compound & space group & system & method & remark & result \\
\hline
amorphous indium gallium oxide with an atomic In:Ga ratio of 1:2 & - & In atom (with a share of the trapped electrons; neighbours O at 2.14, 2.24, 2.37, 2.41 and 2.47 Å; nearest metal In at 2.72 Å; 2.52 Å from the defect) at an O vacancy holding one H (charge -1; as H on metal; the missing O was bonded to 2 In and 2 Ga; nearest metals Ga at 1.9 Å, Ga at 2.4 Å, In at 2.5 Å, In at 2.6 Å and In at 2.7 Å) & DFT-r2SCAN & a learned potential made the glass; metals trap two of the electrons, and in HSE06 such forms are almost never as stable as charge +1 & gain of s electrons in the atom's sphere (relative to the same atom without the defect) 0.12 \\
bare W(110) surface & - & reaction Hf(NEtMe)4 → C12H31HfN4* + H* (by C-H scission; Hf(NEtMe)4 = tetrakis(ethylmethylamido)hafnium) at a full inhibitor layer of butanal (bound by butanal → C4H7O* + ½ H2; 4.0 per nm²), slab cell with a surface area of 1.48 nm² & r2SCAN+rVV10 & an unconfirmed saddle & reacting C-H distance at the transition state 1.60 Å; reacting H-W distance at the transition state 1.79 Å; reacting C-W distance at the transition state 2.40 Å \\
gas-phase DEA pathway from CrO(OH) to the fragment anion OH⁻ and its neutral counterpart CrO & - & - & ωB97M-V//ωB97X-D3(BJ) & not checked against measurements & thermochemical threshold energy at 0 K 2.82 eV \\
Ga-doped rocksalt AlN with 8.33% of the cation sites substituted & - & cell and ions relaxed to zero stress, single Al$_{44}$Ga$_{4}$N$_{48}$ SQS cell & HSE06 on r2SCAN+rVV10 geometries & not checked against measurements & highest filled level relative to the wurtzite phase's (aligned at the anions) 0.80 eV; lowest empty level relative to the wurtzite phase's (aligned at the anions) 0.73 eV \\
α-cristobalite SiO2(101) with 4.9 single silanols per nm² & - & reaction Hf-O-H* + SiCl4 → Hf-O-SiCl3* + HCl (next cycle's ligand exchange; following O-H* + HfCl4 → O-HfCl3* + HCl and then O-HfCl3* + H2O → O-HfCl2(OH)* + HCl and then O-HfCl2(OH)* + H2O → O-HfCl(OH)2* + HCl and then O-HfCl(OH)2* + H2O → O-Hf(OH)3* + HCl; the grafted Hf is bonded to one O and one OH of the surface), 1.63 nm² cell & HSE06-D3(BJ)//r2SCAN+rVV10 & r2SCAN+rVV10 missed its lab check on barriers & activation barrier (from an intermediate) 1.03 eV; transition-state energy (relative to the separated reactants) -0.19 eV; reverse barrier (from an intermediate) 1.17 eV; overall barrier (largest rise from any state to a later one, desorption included) 1.03 eV \\
w-Al$_{0.75}$Sc$_{0.25}$N:Ga with Ga at 16.7% of cation sites & - & (0001) growth plane, -3% biaxial strain, disorder represented by a single quasi-random Al$_{28}$Sc$_{12}$Ga$_{8}$N$_{48}$ supercell & r2SCAN+rVV10 & - & mean Born effective charge of Al (perpendicular to c) 2.60 e; mean Born effective charge of Al (along c) 2.70 e; mean Born effective charge of Ga (perpendicular to c) 2.60 e; mean Born effective charge of Ga (along c) 2.75 e; mean Born effective charge of Sc (perpendicular to c) 3.06 e; mean Born effective charge of Sc (along c) 3.17 e \\
reaction cyclo[C(CH3)(O)CHCHCHCH]* → (MeCp)* + O* on Rh(111) & - & - & harmonic transition-state theory on RPBE//rev-vdW-DF2 & - & log10 of the forward rate constant in s⁻¹ (200 °C) 7.1; log10 of the forward rate constant in s⁻¹ (300 °C) 8.2; log10 of the forward rate constant in s⁻¹ (400 °C) 8.9; log10 of the backward rate constant in s⁻¹ (300 °C, per site at unit coverages) 0.3 \\
SiCl_ad on the Si termination of tetragonal MoSi$_{2}$(112) already bearing O adatoms at an areal density of 12.1 nm⁻² & - & lateral cell area: 1.24 nm² & rev-vdW-DF2 & the surface itself rearranges; the layer rearranges into a lower form than its reference; may include a further rebuilding of the surface & net Bader charge on the adsorbate 0.09 e; work function change on adsorption 0.05 eV; highest harmonic wavenumber of the adsorbate 493 cm-1 \\
uncovered Cu(111) compared with a SiOCH surrogate, methylated amorphous SiO$_{2}$ carrying 2.8 Si-bound CH$_{3}$ and 1.4 OH per nm² & - & initial uptake of bis(ethylcyclopentadienyl)ruthenium after the inhibitor benzenethiol (100 Pa; a full layer wherever it stays), precursor supplied at 10 Pa & transition-state theory on rev-vdW-DF2//r2SCAN+rVV10 (no better than guessing on published processes) & this method missed its lab check on sticking probabilities; first steps on ideal surfaces, not a film's selectivity; one patch of a glass that a learned potential made; the limits are for a further step that takes 1 s or no time; the slab may have a lower form; this approach missed its lab check on selectivity; uptake on Cu(111) is rough; uptake on SiOCH may be too high & lower limit of log10 of the uptake rate on Cu(111) over that on SiOCH (150 °C) -23.7; lower limit of log10 of the uptake rate on Cu(111) over that on SiOCH (250 °C) -17.7; upper limit of log10 of the uptake rate on Cu(111) over that on SiOCH (150 °C) -7.9; upper limit of log10 of the uptake rate on Cu(111) over that on SiOCH (250 °C) -7.3 \\
gaseous RuI3⁺ & - & quintet, cation of: ruthenium triiodide & r2SCAN-D4//ωB97X-D3(BJ) & the singlet is spin-contaminated, so the true gap may differ much; a ground state's spin is unsure & electronic energy of the singlet relative to the quintet 0.34 eV \\
the reaction CHNH2* → CHNH* + H* on Sc/Si-terminated ScSi(010) (axes c < a < b) & - & - & RPBE//rev-vdW-DF2 & not checked against measurements & reaction energy (each species adsorbed separately) -0.63 eV \\
gas-phase dissociative electron attachment e⁻ + Ti(OiPr)4 → Ti(OiPr)3⁻ + OiPr & - & - & PBE0-D3(BJ)//ωB97X-D3(BJ) & not checked against measurements & thermochemical threshold energy at 0 K 4.04 eV \\
Al(CH3CH(CH2)CH3)(EtCp) adsorbed on Al-terminated RuAl(100) & - & - & optB88-vdW//rev-vdW-DF2 & the same calculation in rev-vdW-DF2 missed its lab check & formation energy (against Al(s), CH4(g) and H2(g)) 8.00 eV \\
O vacancy in an m-HfO$_{2}$(001) stack contacted on both sides by TaN(001) electrodes & - & site coordinated to 2 Hf and 1 Ta, 2.0 Å from the electrode's surface plane at interface 1, 7.5×10¹³ cm⁻² & DFT-r2SCAN & one site in one model; the defect moves or rebonds away from this site; only its sign was checked against measurements & shift of the electron barrier (positive if the effective work function rises) 0.06 eV \\
Si-I & - & fluorine interstitial next to a substitutional boron dopant, charge 0, C1 but nearly Cs symmetry, local vibrational mode: the highest of 4, mainly a stretch of Si-B & HSE06 at r2SCAN's lattice & - & harmonic wavenumber (64-site cell, one k-point) 676 cm-1 \\
lone Al atom on a substrate-free pristine 1T-HfSe$_{2}$ single layer & - & - & r2SCAN+rVV10 & not checked against measurements; may not be converged & barrier to pass through the sheet from where it lands 2.67 eV \\
reaction [Ru(H$_{2}$O)$_{6}$]³⁺ + C$_{2}$H$_{3}$O$_{3}$⁻ ⇌ [Ru(C$_{2}$H$_{3}$O$_{3}$)(H$_{2}$O)$_{4}$]²⁺ + 2 H$_{2}$O in aqueous solution & - & ligand, in any protonation state: glycolate & PBE0-D3(BJ)/SMD//B3LYP-D4 with 12 explicit outer waters & the same calculation in ωB97M-V/SMD missed its lab check; the method's mean absolute error on like measurements is 2.2 log units & log10 of the binding constant at 25 °C 6.7 \\
bare Cu(111) surface & - & full inhibitor layer of aniline (bound by aniline → C6H6N* + ½ H2), 1.48 nm² periodic slab, molecular surface concentration 5.4 nm⁻² & r2SCAN+rVV10 & the full layer is unfavourable at 200 °C and 100 Pa & mean length of the N-Cu bonds to the surface 2.04 Å; mean Bader charge of a molecule's largest adsorbed fragment -0.49 e; change in the cell's dipole moment from the uninhibited surface (positive if its positive end points outward) 0.86 e Å \\
TaSi$_{2}$(10$\bar{1}$2) slab with one O atom substituted at the Ta site 4.2 Å below its Si-terminated surface & - & O displaced from the lattice site after relaxation & rev-vdW-DF2 & - & height of O above the clean surface's top atoms -3.17 Å; displacement of O from the lattice site 1.59 Å; distance from O to the nearest Si 1.75 Å; distance from O to the nearest Ta 2.16 Å; Bader charge of O -1.58 e; largest displacement of a host atom 0.49 Å \\
reaction Mo(CH3C(CH2)(CH3)N)((CH3)3CN)(N(CH3)2)2* → Mo((CH3)3CN)(N(CH3)2)2* + CH3C(CH2)(CH3)N* on Mo(110) & - & - & r2SCAN+rVV10//rev-vdW-DF2 & this method puts whole depositions too far uphill & reaction energy (each species adsorbed separately) -1.62 eV \\
C6* (chain) → 2 CCC* on Si-terminated Mo$_{3}$Si(110) & - & chain-C6: a chain of bare carbon atoms & rev-vdW-DF2 & this method missed its lab check; a much lower path may exist & activation barrier from the adsorbed reactant 2.21 eV \\
cubic Ta & Im$\bar{3}$m, no. 229 & freestanding 0.44-nm-diameter nanowire oriented along the [110] direction, temperature 300 K, axial current flow, 4 atoms in the 1D unit cell & DFT-r2SCAN & not checked against measurements; magnetic here, unlike the bulk, perhaps spuriously; another spin state competes & ballistic conductance 1.98 G₀; ballistic conductance per cross-sectional area 0.989 ×10¹⁵ S/m²; ratio to the bulk's ballistic conductance per area 0.581; ratio to the bulk's conductivity (at the same constant relaxation time) 0.539 \\
elementary step MoCl$_{5}$* + H* → MoCl$_{4}$* + HCl* on β-Mo$_{2}$N(001) with mixed Mo/N termination & - & - & harmonic transition-state theory on rev-vdW-DF2 & this method missed its lab check on barriers; only an estimate, as no saddle converged; further bonds break past the saddle & log10 of the forward rate constant in s⁻¹ (200 °C, per site at unit coverages) -4.3; log10 of the forward rate constant in s⁻¹ (300 °C, per site at unit coverages) -0.9; log10 of the forward rate constant in s⁻¹ (400 °C, per site at unit coverages) 1.4; log10 of the backward rate constant in s⁻¹ (300 °C, per site at unit coverages) 7.1 \\
the reaction CH2CHC(O)CHCHCHC* → CH2CHC(O)CHCCHC* + H* on Ni(111) & - & - & rev-vdW-DF2 & this method missed its lab check; close to its periodic image, so may depend on the cell's size & activation barrier from the adsorbed reactant 0.78 eV \\